Computed values

HSE06 on r2SCAN+rVV10 geometries predicts that a 5-layer stack of InSe in AbbA BccB CaaC BccB AbbA stacking (site letters run upward through the stack, cations lowercase and anions uppercase) (remark: not checked against measurements) has a conduction band minimum at Γ relative to the top vacuum level of -4.456 eV, a CBM weight on layer 1 from the bottom of 12 %, a CBM weight on layer 2 from the bottom of 23 %, a CBM weight on layer 3 from the bottom of 29 %, a CBM weight on layer 4 from the bottom of 23 % and a CBM weight on layer 5 from the bottom of 12 %.